{"compound": "gold (0001)", "space_group": "R-3m", "system": "14.3 Å thick film", "method": "rev-vdW-DF2", "density of states within about 0.2 eV of the Fermi energy [states/eV per atom]": 0.319}
{"compound": "Ca2HfIr3 (10-10)", "space_group": "P63/mmc", "system": "4.9 Å thick film", "method": "DFT (PBEsol)", "density of states within about 0.2 eV of the Fermi energy [states/eV per atom]": 0.795}
{"compound": "Sc5Co4Cu (110)", "space_group": "P4/mmm", "system": "6.5 Å thick film", "method": "HISS", "theoretical band gap Eg [eV]": 0.00}
{"compound": "HfGe2SiO8", "space_group": "Pm", "system": "neutral Ge vacancy (site 1 of 2), 48-atom cell, from the pure elements", "method": "SevenNet-l3i5 (machine-learned potential)", "energy of formation [eV]": 10.57}
{"compound": "U2N2Te (101)", "space_group": "I4/mmm", "system": "3.7 Å thick film", "method": "HSE06 hybrid DFT", "largest local spin magnetic moment μ_spin [Bohr magnetons]": 1.525}
{"compound": "Ni2Ge", "space_group": "P63/mmc", "system": "Fe substituting for Ge, 1 in 12", "method": "r2SCAN meta-GGA", "substitution energy [eV]": 0.89}
{"compound": "ZrCrTa2C4", "space_group": "C2/m", "method": "PBEsol+DMFT", "largest paramagnetic-state d-shell local moment at long times [Bohr magnetons]": 1.988, "maximum instantaneous local moment of a d shell [Bohr magnetons]": 2.589}
{"compound": "Cd2HgS3 (010)", "space_group": "Cmc21", "system": "3.6 Å thick film", "method": "HSE06 hybrid DFT", "theoretical lowest direct band-gap energy E_dir [eV]": 2.580}